Simulation summary

the reaction N(CH3)2* → CH3NCH2* + H* on Al-terminated θ-CuAl2(001) | rev-vdW-DF2 (remark: not checked against measurements) | reaction energy at infinite separation of the adsorbed species -0.22 eV
amorphous SiO2 with 4.1 OH per nm², reaction [C2H2N3]* + Ru(EtCp)2 → EtCp* + [C2H2N3]Ru(EtCp) (Ru(EtCp)2 = bis(ethylcyclopentadienyl)ruthenium) at a full inhibitor layer of 1,2,4-triazole (bound by triazole + OH* → C2H2N3* + H2O; 3.4 per nm²), less one molecule per cell,, 1.45 nm² cell | optB88-vdW//r²SCAN+rVV10 (remark: not checked against measurements; one patch of a glass that a learned potential made; the by-product is still bonded; the slab has a lower form) | energy of the intermediate complex still containing the by-product with respect to the isolated reactants 0.90 eV
the reaction CuO(cod)* → Cu(cod)* + O* on Cu(111), cod: 1,5-cyclooctadiene | rev-vdW-DF2 (remark: this method puts whole depositions too far uphill) | reaction energy at infinite separation of the adsorbed species 0.14 eV
elementary step Mo(CO)3* + * → Mo(CO)2* + CO* on Mo(321) | RPBE//rev-vdW-DF2 (remark: this method puts whole depositions too far uphill) | reaction energy at infinite separation of the adsorbed species -0.29 eV
dissociation of adsorbed SiH3OC(CH3)(CHC(CH3)(O)) into acac* and SiH3* on Ir(111), acac: acetylacetonate | r²SCAN+rVV10//rev-vdW-DF2 (remark: not checked against measurements; a lower, chelated state may have been missed) | reaction energy at infinite separation of the adsorbed species -0.57 eV
the reaction CH3NH* → CH2NH* + H* on Rh(111) | optB88-vdW//rev-vdW-DF2 (remark: not checked against measurements) | reaction energy at infinite separation of the adsorbed species -0.06 eV
*PF2O → *PF2 + *O over Pt(111) | r²SCAN+rVV10//rev-vdW-DF2 (remark: not checked against measurements) | reaction energy at infinite separation of the adsorbed species 0.73 eV
Ru (0001), bare, reaction C6H6 → C6H5* + H* (by C-H scission), 1.01 nm² supercell | optB88-vdW//r²SCAN+rVV10 (remark: not checked against measurements) | final-state energy with products adsorbed, relative to reactants at infinite separation -1.72 eV
elementary step *CH2NH2 → *CHNH2 + *H over Sc/Si-terminated ScSi(010) (lattice parameters ordered c < a < b) | rev-vdW-DF2 (remark: not checked against measurements) | reaction energy at infinite separation of the adsorbed species 0.68 eV
SiF2I* → SiFI* + F* on the Si-terminated tetragonal MoSi2(112) surface | rev-vdW-DF2 (remark: not checked against measurements) | reaction energy at infinite separation of the adsorbed species -0.18 eV
Al(CH3)Cl* → Al(CH3)* + Cl* on Al/Sc-terminated Al3Sc(111) | r²SCAN+rVV10//rev-vdW-DF2 (remark: this method puts whole depositions too far uphill) | reaction energy at infinite separation of the adsorbed species -0.02 eV
a-SiBCN (8 at.% H, Si28B24N54C8H10 supercell), reaction B-C + HF → B-F + H-C of one molecule with one B-C bond, for one typical 1.78 Å bond joining the target B (neighbors: 3 N, 1 C) to the leaving C (neighbors: 3 B, 1 Si, angles to this bond 81°, 94° and 122°) | r²SCAN on r²SCAN+rVV10 geometries (remark: the same calculation in r2SCAN+rVV10 missed its lab check on reaction energies; the glass is a bond-switching model; this glass's gap and easiest reactions may be those of defects; the molecule splits at another bond first) | overall reaction energy from the free gas molecule and guest-free glass to the product (negative if downhill) 0.02 eV
CHNH* → CNH* + H* on the Al-terminated Al3Ta(110) surface | optB88-vdW//rev-vdW-DF2 (remark: not checked against measurements) | reaction energy at infinite separation of the adsorbed species 0.97 eV
surface reaction Ta(CH3O)(NH)(ads) → Ta(CH3OH)N(ads) on N-terminated ε-TaN(10-11) | rev-vdW-DF2 (remark: this method puts whole depositions too far uphill) | reaction energy at infinite separation of the adsorbed species 1.27 eV
amorphous Al2O3 with 7.2 OH per nm², reaction [C4H9O3P]H* + Mo(NtBu)2(NMe2)2 → [C4H9O3P]Mo(NtBu)2(NMe2)* + HNMe2 (Mo(NtBu)2(NMe2)2 = bis(tert-butylimido)bis(dimethylamido)molybdenum) at a full inhibitor layer of butylphosphonic acid (bound by BuPO3H2 + OH* → PC4H10O3* + H2O; 5.4 per nm²), 1.11 nm² cell | ωB97M-V//r²SCAN+rVV10 (remark: not checked against measurements; a chelated product may be lower; one patch of a glass that a learned potential made; the reference layer relaxed to a lower form; the slab has a lower form) | final-state energy with products adsorbed, relative to reactants at infinite separation -0.35 eV | reaction energy to the fully separated products, referenced to the separated reactants -0.01 eV
pristine AlN(10-10), etch step *AlBr + HBr(g) → *AlBr-Br + H (on 1 N) (HBr splitting its H-Br bond; once the site has reacted with 1 HBr), 0.93 nm² surface cell | RPBE//r²SCAN+rVV10 (remark: not checked against measurements; other bonds change too; the product isn't quite the equation's) | energy of the product state with respect to the non-interacting reactants -2.42 eV